Simulation summary

reaction Ni(iPr-dad)2* → Ni(iPr-dad)* + iPr-dad* on Ni/Si-terminated NiSi(111) precovered with 2.6 Si per nm², 1.54 nm² cell, iPr-dad: 1,4-diisopropyl-1,4-diazabutadiene by harmonic transition-state theory on optB88-vdW//rev-vdW-DF2 (remark: the same calculation in rev-vdW-DF2 missed its lab check on clean surfaces' barriers; the saddle has no imaginary mode on a rigid slab; the surface itself rearranges; DFT didn't follow the whole path; may be too fast, as any rise to the separated fragments isn't counted) -> log10 of the forward rate constant in s⁻¹ at 200 °C 6.6, log10 of the forward rate constant in s⁻¹ at 300 °C 7.6, log10 of the forward rate constant in s⁻¹ at 400 °C 8.3, common logarithm of the reaction probability per molecule striking the surface from the gas at 300 °C 0.0
dissociation of adsorbed H2O into adsorbed OH and H on Ir(111) with 1.9 preadsorbed Cp ligands per nm², supercell area of 1.61 nm² by harmonic transition-state theory on rev-vdW-DF2 (remark: this method missed its lab check on clean surfaces' barriers; the layer rearranges into a lower form than its reference; the layer has a lower arrangement that the search missed; counts from the reactant's rearranged layer; the top may be too high, as its layer is in a higher form than the reactant's) -> log10 of the forward rate constant in s⁻¹ at 200 °C 5.6, log10 of the forward rate constant in s⁻¹ at 300 °C 6.7, log10 of the forward rate constant in s⁻¹ at 400 °C 7.4
reaction Rh(EtCp)(chd)* → Rh(cyclo[CH2CHCHCHCHCH])(EtCp)* + H* on Rh(211) precovered with 7.9 NH per nm², 1.78 nm² cell, chd: 1,3-cyclohexadiene by harmonic transition-state theory on rev-vdW-DF2 (remark: this method missed its lab check on clean surfaces' barriers; may be too fast, as any rise to the separated fragments isn't counted) -> log10 of the forward rate constant in s⁻¹ at 200 °C -3.2, log10 of the forward rate constant in s⁻¹ at 300 °C -0.5, log10 of the forward rate constant in s⁻¹ at 400 °C 1.5, base-10 logarithm of the reaction probability per incident gas molecule at 300 °C, if not blocked by the layer -9.6
reaction SiCl4* → SiCl3* + Cl* on Si-terminated IrSi(011) (axes b < a < c) precovered with 3.8 PF3 per nm², supercell area of 1.57 nm² by harmonic transition-state theory on rev-vdW-DF2 (remark: this method missed its lab check on clean surfaces' barriers; may be too fast, as any rise to the separated fragments isn't counted) -> log10 of the forward rate constant in s⁻¹ at 200 °C -3.5, log10 of the forward rate constant in s⁻¹ at 300 °C -0.8, log10 of the forward rate constant in s⁻¹ at 400 °C 1.1, base-10 logarithm of the reaction probability per incident gas molecule at 300 °C, if not blocked by the layer -13.4
reaction Sc(cyclo[CCHCHCHCH])Cp2* → ScCp2* + cyclo[CCHCHCHCH]* on Al/Sc-terminated Al3Sc(111) by harmonic transition-state theory on optB88-vdW//rev-vdW-DF2 (remark: the same calculation in rev-vdW-DF2 missed its lab check on barriers; the surface itself rearranges; an adsorbate's ring lies on the surface, and has nearly left its metal) -> log10 of the forward rate constant in s⁻¹ at 200 °C 4.5, log10 of the forward rate constant in s⁻¹ at 300 °C 5.8, log10 of the forward rate constant in s⁻¹ at 400 °C 6.8
Ru(CO)4(ads) → Ru(CO)3(ads) + CO(ads) on O-covered Ru(0001), initial O coverage 5.9 atoms nm⁻², supercell area of 1.02 nm² by harmonic transition-state theory on r2SCAN+rVV10//rev-vdW-DF2 (remark: the same calculation in rev-vdW-DF2 missed its lab check on clean surfaces' barriers; the layer rearranges into a higher form than its reference, and a lower one may exist; may be too fast, as any rise to the separated fragments isn't counted) -> log10 of the forward rate constant in s⁻¹ at 200 °C 10.5, log10 of the forward rate constant in s⁻¹ at 300 °C 10.9, log10 of the forward rate constant in s⁻¹ at 400 °C 11.1, base-10 logarithm of the reaction probability per incident gas molecule at 300 °C, if not blocked by the layer 0.0
TaF5* + Al* → TaF4* + AlF* on Al-terminated Al3Ta(110) with an Al precoverage of 17.2 per nm², supercell area of 1.4 nm² by harmonic transition-state theory on rev-vdW-DF2 (remark: this method missed its lab check on clean surfaces' barriers; the barrier may be too low, as DFT didn't follow the whole path; a lower minimum lies just before the saddle; DFT didn't follow the whole path; may be too fast, as any rise to the separated fragments isn't counted) -> log₁₀(k1/s⁻¹), forward step, per site with θ = 1 for each adsorbed reactant, T = 200 °C 8.3, log₁₀(k1/s⁻¹), forward step, per site with θ = 1 for each adsorbed reactant, T = 300 °C 8.9, log₁₀(k1/s⁻¹), forward step, per site with θ = 1 for each adsorbed reactant, T = 400 °C 9.4
the reaction Ti(N(CH3)2)4* → Ti(CH3NCH2)(N(CH3)2)3* + H* on Si-terminated C54-TiSi2(111) precovered with 7.7 CH3 per nm², 1.82 nm² cell by harmonic transition-state theory on RPBE//rev-vdW-DF2 (remark: the surface itself rearranges; may be too fast, as any rise to the separated fragments isn't counted; the reactant is unbound in this method, so this means little) -> log10 of the forward rate constant in s⁻¹ at 200 °C -9.6, log10 of the forward rate constant in s⁻¹ at 300 °C -5.9, log10 of the forward rate constant in s⁻¹ at 400 °C -3.2